- free-standing (-101) slab of monoclinic (P21/c) Hf0.5Zr0.5O2 with 10 cation layers, alternately stacked hafnium and zirconium planes, uncoated: r²SCAN on r²SCAN+rVV10 geometries (remark: not checked against measurements) E_surf (mean of both faces) 1.52 J/m^2, E_rel (reference: bulk monoclinic P21/c) 333.4 meV per cation, magnitude of the vacuum-level step across the film 0.01 eV
- β-Si3N4(0001) with 6.0 surface NH2 and 6.0 surface NH species per square nanometre, reaction N-SiH3* + NH3 + NH3 → N-SiH2(NH2)* + H2 + NH3 (co-reactant's ligand exchange; following N-H* + SiH3(NiPr2) → N-SiH3* + HNiPr2; the grafted Si is bonded to one NH of the surface), 1.50 nm² simulation cell: transition-state theory on ωB97M-V//r²SCAN+rVV10 (remark: r2SCAN+rVV10 missed its lab check on barriers) base-10 logarithm of the rate constant (s⁻¹) at 100 °C, with the adsorbed state as the initial state -7.9, base-10 logarithm of the rate constant (s⁻¹) at 200 °C, with the adsorbed state as the initial state -4.4, base-10 logarithm of the rate constant (s⁻¹) at 300 °C, with the adsorbed state as the initial state -2.1, base-10 logarithm of the rate constant (s⁻¹) at 400 °C, with the adsorbed state as the initial state -0.5
- wurtzite AlN with 25% Mg and 12.5% Ta on the cation sublattice, (0001) film, biaxial strain ε = -2%, one Al30Mg12Ta6N48 quasirandom cell, lowest-lying unconstrained +P to −P path found, 48 f.u.: LDA (remark: not checked against measurements) switching barrier Eb 67.0 meV per formula unit
- bixbyite In2O3 (space group Ia-3, no. 206), Zn interstitial, minimum-energy geometry along the jump path: HSE06 (remark: not checked against measurements) V_rel (q = +2, EF = VBM) 8.2 Å³, trace of the relaxation volume tensor for q = +2, EF at the CBM 20.1 Å³
- Mo(110) (clean surface), reaction MoO2Cl2 → MoOCl2* + O* at a full inhibitor layer of acetylacetone (enol) (bound by Hacac → C5H7O2* + ½ H2; 3.3 per nm²), supercell area 1.54 nm², p_gas = 10 Pa: transition-state theory on optB88-vdW//r²SCAN+rVV10 (remark: not checked against measurements; from a constrained structure, not a true saddle; the inhibitors move aside, over an unknown barrier; the top may be a constrained point on the way into the layer; with estimated vibrations) log10 of the rate constant of the reverse reaction in s⁻¹ at 400 °C 0.9
- cleavage of the MoF3(NH2)–F bond in gas-phase MoF4(NH2): PBE0-D3(BJ)//ωB97X-D3(BJ) (remark: not checked against measurements) bond dissociation energy (BDE) at 0 K 4.52 eV
- diamond cubic Si, As at a substitutional site, N_defect = 1e20 cm^-3, charge state +1, free-carrier scattering omitted: PBEsol (partly with r²SCAN force constants) + T-matrix and Boltzmann transport (remark: the same calculation in r2SCAN missed its lab check on dopants that give free carriers) κL (300 K, boundary MFP 20 nm) 12.7 W/mK, κL (300 K, boundary MFP 100 nm) 25.3 W/mK, κL (300 K, boundary MFP 1000 nm) 43.2 W/mK
- Cl-doped (10-11)[1-210] symmetric tilt GB in hcp Ru, replacing ruthenium 1.4 Å from the grain-boundary plane, one solute atom for every 0.66 nm²: r2SCAN (remark: this method missed its lab check) energy change on moving the solute from a substitutional site in bulk Ru to the segregation site -0.28 eV
- Si(nPr)(OMe)3 adsorbed on bare TiN(100), 0.56 intact molecules per nm²: rev-vdW-DF2 closest bonding distance of adsorbate O to surface Ti 2.08 Å
- AlN (space group P63mc, no. 186), brittle cleavage on a (10-10) plane containing an interstitial hydrogen layer, wurtzite, 3.24 H atoms/nm² (1 per 2 primitive surface cells), charge-neutral supercell, cleavage across an interlayer spacing of 1.79 Å, both faces terminated by Al and N, H in the bulk before cleavage: r2SCAN QTAIM atomic charge q(H) -0.26 e, minimum H-Al distance 1.944 Å, magnetic moment on the H atom 0.30 μ_B, sheet-normal dilatation 0.03 Å
- amorphous In-Ga-Zn oxide (In:Ga:Zn = 3:2:1), In atom (with a share of the trapped electrons; neighbours O at 2.10, 2.25, 2.33 and 2.40 Å; nearest metal In at 2.82 Å; 2.94 Å from the defect) at interstitial H (charge -1; as a hydroxyl; nearest metals In at 2.6 Å, In at 2.7 Å, In at 2.9 Å, In at 2.9 Å and Ga at 3.2 Å): r2SCAN (remark: not checked against measurements; a learned potential made the glass; it may ionize in a larger cell; metals trap two of the electrons, and in HSE06 such forms are almost never as stable as charge +1; without the cell's charged background, about 0.2 eV higher per unit of positive charge; with the core hole its sign may differ) initial-state ΔBE(In 1s) vs. the In mean in the defect-free film 0.43 eV, initial-state In 1s core-level binding energy shift relative to the same atom in the defect-free structure 0.26 eV
- c-BP, Ti at the B position, charge state +1, Ti relaxed off-center: HSE06 (partly with r²SCAN force constants) + T-matrix (remark: not checked against measurements; from a small supercell, whose images affect the defect strongly) ν_res for phonon scattering 4.8 THz